PBE0-D3(BJ) predicts that the gas-phase reaction Zr(CH2Ph)(NMe2)3 → Zr(NMe2)3 + CH2Ph has a Zr-C distance to the leaving ligand in the reactant of 2.297 Å, a total Wiberg-Mayer bond order to the leaving ligand of 0.66, a relaxed force constant of the bond that breaks of 145 N/m, a Bader charge on the leaving ligand in the reactant of -0.61 e and an electronic dissociation energy to unrelaxed fragments of 330 kJ/mol.